{"formula": "NaGdRu3Si2As", "sg": "P4/nmm", "xc": "DFT-r2SCAN", "theoretical density [g/cc]": 7.24, "decomposition energy ΔE_d (compound minus competing phases) [meV atom⁻¹]": 28, "E_coh [eV/atom]": 5.30, "N(E_F) [per eV per atom]": 0.39}
{"formula": "Li1 O3 Re1", "sg": "Pccn, #56", "xc": "DFT-r2SCAN", "theoretical density [g/cc]": 8.75, "decomposition energy ΔE_d (compound minus competing phases) [meV atom⁻¹]": 96, "E_coh [eV/atom]": 5.35, "N(E_F) [per eV per atom]": 0.22}
{"formula": "Cu3 Ga1 S4", "sg": "I-42m, #121", "xc": "DFT-r2SCAN", "theoretical density [g/cc]": 4.50, "decomposition energy ΔE_d (compound minus competing phases) [meV atom⁻¹]": 0, "E_coh [eV/atom]": 3.80, "N(E_F) [per eV per atom]": 0.73}
{"formula": "Al2 Ge2 Te5", "sg": "P-3m1, #164", "xc": "r²SCAN+D4", "theoretical density [g/cc]": 5.10, "decomposition energy ΔE_d (compound minus competing phases) [meV atom⁻¹]": 60}
{"formula": "S1 Ta1 W1", "sg": "P4/nmm, #129", "xc": "vdW-DF3-opt2", "theoretical density [g/cc]": 13.45, "decomposition energy ΔE_d (compound minus competing phases) [meV atom⁻¹]": 211, "N(E_F) [per eV per atom]": 0.68}
{"formula": "In2 N7 P3", "sg": "P-421m, #113", "xc": "DFT-r2SCAN", "theoretical density [g/cc]": 5.37, "decomposition energy ΔE_d (compound minus competing phases) [meV atom⁻¹]": 25, "E_coh [eV/atom]": 4.45}
{"formula": "Au5 Cd1 In1 Ni1 Pd1", "sg": "P1, #1", "xc": "DFT-r2SCAN", "theoretical density [g/cc]": 14.95, "decomposition energy ΔE_d (compound minus competing phases) [meV atom⁻¹]": 82, "E_coh [eV/atom]": 3.38, "N(E_F) [per eV per atom]": 0.34}
{"formula": "Mo3 O12 V2", "sg": "P21/c, #14", "xc": "r²SCAN+rVV10", "theoretical density [g/cc]": 3.58, "decomposition energy ΔE_d (compound minus competing phases) [meV atom⁻¹]": 45, "E_coh [eV/atom]": 5.93}